{"compound": "Rh24SiB23", "space_group": "P-3m1", "method": "r²SCAN", "centre of the filled Rh d states [eV]": -3.95}